Computed values

(110)-oriented TiWMoAl surface [F-43m], 8.8 Å thick layer | SOGGA | electronic density of states near the Fermi level (within about 0.2 eV) 0.745 states/eV per atom
(001)-oriented Ag<sub>2</sub>Zn<sub>3</sub>Ga<sub>2</sub> surface [C2/m], 13.0 Å thick layer | PBEsol | electronic density of states near the Fermi level (within about 0.2 eV) 0.261 states/eV per atom
NbMoN [P4/nmm] | PBEsol | electronic density of states near the Fermi level (within about 0.2 eV) 0.297 states/eV per atom
(101)-oriented FeRh<sub>3</sub>Al<sub>2</sub> surface [P4/mmm], 11.2 Å thick layer | HSE06 | electronic density of states near the Fermi level (within about 0.2 eV) 0.166 states/eV per atom | spin polarization near the Fermi level 1.90 % | maximum site-projected spin moment 3.728 Bohr magnetons
(100)-oriented V<sub>3</sub>PtN surface [C2/m], 17.6 Å thick layer | r2SCAN | electronic density of states near the Fermi level (within about 0.2 eV) 0.812 states/eV per atom
Pd4Cu5 [Immm], (001) surface, 10.6 Å film | r2SCAN+SOC | electronic density of states near the Fermi level (within about 0.2 eV) 0.522 states/eV per atom
(110)-oriented IrCo<sub>2</sub>Ni<sub>2</sub>Al<sub>5</sub> surface [P4mm], 8.2 Å thick layer | HSE06 | electronic density of states near the Fermi level (within about 0.2 eV) 0.264 states/eV per atom | spin polarization near the Fermi level 6.72 % | maximum site-projected spin moment 1.637 Bohr magnetons
Rh<sub>5</sub>Ni, slab model of the (110) surface, ~8 Å thick ({100} of the parent cubic lattice), outermost Ni replaced by Co | HISS | electronic density of states near the Fermi level (within about 0.2 eV) 0.321 states/eV per atom | spin polarization near the Fermi level -56.68 % | maximum site-projected spin moment 2.215 Bohr magnetons
Zr<sub>3</sub>CuAl<sub>3</sub>Si<sub>2</sub> [P-62m] | LDA | electronic density of states near the Fermi level (within about 0.2 eV) 0.383 states/eV per atom
La3Ni4Si2 [C2/m] | r2SCAN | electronic density of states near the Fermi level (within about 0.2 eV) 0.748 states/eV per atom
Mg<sub>2</sub>CdN<sub>2</sub> [I4/mmm] | PBEsol | electronic density of states near the Fermi level (within about 0.2 eV) 0.223 states/eV per atom | modulus of rigidity (Hill average) 50.06 GPa | aggregate Young's modulus Y (VRH) 130.2 GPa | C11 198.0 GPa | C12 42.87 GPa | C13 48.13 GPa
(001)-oriented V<sub>7</sub>Mo<sub>2</sub> surface [C2/m], 8.5 Å thick layer | r2SCAN+rVV10 | electronic density of states near the Fermi level (within about 0.2 eV) 1.358 states/eV per atom
TaMn<sub>2</sub>S<sub>6</sub> [C2/m], two-dimensional (2D) nanosheet, 2-layer slab | r2SCAN | electronic density of states near the Fermi level (within about 0.2 eV) 0.375 states/eV per atom | spin polarization near the Fermi level -51.26 % | maximum site-projected spin moment 2.824 Bohr magnetons
SrIr<sub>2</sub>Si<sub>2</sub> [I4/mmm] | HSE12 | electronic density of states near the Fermi level (within about 0.2 eV) 0.196 states/eV per atom
(110)-oriented ordered Hf<sub>1.5</sub>Zr<sub>0.5</sub>Co surface [Pmc2<sub>1</sub>], 7.6 Å thick layer | r2SCAN | electronic density of states near the Fermi level (within about 0.2 eV) 0.800 states/eV per atom
Mg<sub>3</sub>RhCu<sub>2</sub> [P4/mmm] | HISS | electronic density of states near the Fermi level (within about 0.2 eV) 0.257 states/eV per atom
CoNi<sub>2</sub>Ga<sub>3</sub> [P4/mmm] | r2SCAN+rVV10 | electronic density of states near the Fermi level (within about 0.2 eV) 0.477 states/eV per atom
MgPt2Si2 [C2/m], (010) surface, 6.8 Å film | EV93 | electronic density of states near the Fermi level (within about 0.2 eV) 0.458 states/eV per atom
(100)-oriented Sc<sub>2</sub>Cu<sub>2</sub>Zn<sub>3</sub> surface [C2/m], 8.3 Å thick layer | HSE12s | electronic density of states near the Fermi level (within about 0.2 eV) 0.541 states/eV per atom
TiRhPtAu [I-4m2], (100) surface, 7.9 Å film | r2SCAN | electronic density of states near the Fermi level (within about 0.2 eV) 0.656 states/eV per atom
PtAuAgZn [P4mm] | r2SCAN+SOC | electronic density of states near the Fermi level (within about 0.2 eV) 0.260 states/eV per atom | ⟨v<sub>F</sub>⟩ 10.18 10⁵ m/s
(001)-oriented Ru<sub>6</sub>Al<sub>5</sub>P surface [Immm], 6.3 Å thick layer | PBEsol | electronic density of states near the Fermi level (within about 0.2 eV) 0.971 states/eV per atom
Co8Al [I4/mmm] | r2SCAN | electronic density of states near the Fermi level (within about 0.2 eV) 0.605 states/eV per atom | spin polarization near the Fermi level -53.02 % | maximum site-projected spin moment 1.834 Bohr magnetons
Hf<sub>2</sub>CoSn [P2<sub>1</sub>/m] | optB88-vdW | electronic density of states near the Fermi level (within about 0.2 eV) 0.815 states/eV per atom